Computed values

Q: What does PBE give for the (1 0 0) HfTiO₄ surface in C2/m (film 5.0 angstroms in thickness)?
A: The ionization energy is 5.89 eV.

Task: estimate the PBE result for the (11-20) surface of NiAl2 in P-3m1 (5.6 Å film) (remark: doubtful: it includes the strain energy of another functional's geometry).
Answer: surface energy 1.40 J/m2

Task: estimate the PBEsol result for the (0 0 1) WMoC surface in P2₁/c (film 9.1 angstroms in thickness).
Answer: surface energy 3.49 J/m2

Task: estimate the LDA result for Ta replacing Ti (site 3 of 3) in Ti₃VAl₂C₂ in P3m1 (on 1 of 12 sublattice sites).
Answer: density of states within about 0.4 eV of the Fermi level 0.462 states/eV per atom